DFT results

At the PET-MAD-S 1.6+D3(BJ) (machine-learned potential) level, Ga3Al4As7 [I-4m2] shows a lowest optical phonon at the zone centre (negative if imaginary) of 49.16 cm⁻¹, a mean lattice thermal conductivity at 300 K of 32.85 W/(m K), a lattice thermal conductivity across the c axis at 300 K of 38.65 W/(m K) and a mean lattice thermal conductivity at 300 K with a single isotope of each element of 33.23 W/(m K).
According to r²SCAN, HgAlSI [P3m1] has a lowest optical phonon at the zone centre (negative if imaginary) of 16.95 cm⁻¹.
At the r2SCAN+D3(BJ) level, triclinic TiZrHfTeO5 [P1, No. 1] shows a lowest optical phonon at the zone centre (negative if imaginary) of 77.39 cm⁻¹.
At the HSE06+D3(BJ) level, triclinic SbBr3 [P-1, No. 2] (at 1 GPa) shows a lowest optical phonon at the zone centre (negative if imaginary) of 50.14 cm⁻¹.
According to PET-OMAD-S (machine-learned potential), tetragonal PtMg2BaSi [I4mm, No. 107] has a lowest optical phonon at the zone centre (negative if imaginary) of 83.94 cm⁻¹.
At the GGA-PBEsol level, CaPdCuGe2 [I-4m2] shows a lowest optical phonon at the zone centre (negative if imaginary) of 53.67 cm⁻¹, a resistivity from phonons at 300 K (in the basal plane) of 23.99 μΩ cm, a resistivity from phonons at 300 K (along c) of 14.63 μΩ cm, an electron-phonon coupling constant λ of 0.542 and an electrons' mean free path at 300 K of 6.060 nm.
At the HSE level, tetragonal AlGaNAs [P-4m2, No. 115] (on the lattice of GaAlNP) shows a lowest optical phonon at the zone centre (negative if imaginary) of 73.32 cm⁻¹.
According to DFT-LDA, monoclinic ordered SiS0.5Se1.5 [C2, No. 5] has a lowest optical phonon at the zone centre (negative if imaginary) of 68.80 cm⁻¹.